Crystal  Case  Functional  Remark  Initial-state Zn 1s core-level shift (CLS) from the mean Zn binding energy in the defect-free film [eV]  Change in the atom's initial-state Zn 1s binding energy on introducing the defect [eV]
amorphous In-Zn oxide (In:Zn = 1:2)  Zn atom (bonded to 4 O; to 5 O without the defect; 2.59 Å from the defect) at interstitial H (charge -1; as a hydroxyl; nearest metals Zn at 2.5 Å, Zn at 2.6 Å, Zn at 2.7 Å, Zn at 2.8 Å and Zn at 2.9 Å)  r2SCAN  not checked against measurements; a learned potential made the glass; it may ionize in a larger cell; metals trap two of the electrons, and in HSE06 such forms are almost never as stable as charge +1; includes a lasting rearrangement of the glass; without the cell's charged background, about 0.2 eV higher per unit of positive charge; with the core hole its sign may differ  0.31  0.33
amorphous In-Ga-Zn oxide (In:Ga:Zn = 2:1:3)  Zn atom (bonded to 4 O; 3.47 Å from the defect) at interstitial H (charge -1; as a hydroxyl; nearest metals Zn at 2.5 Å, Ga at 2.7 Å, Zn at 2.7 Å, In at 2.9 Å and In at 2.9 Å)  r2SCAN  not checked against measurements; a learned potential made the glass; it may ionize in a larger cell; metals trap two of the electrons, and in HSE06 such forms are almost never as stable as charge +1; includes a lasting rearrangement of the glass; without the cell's charged background, about 0.2 eV higher per unit of positive charge; with the core hole its sign may differ  -0.15  -0.04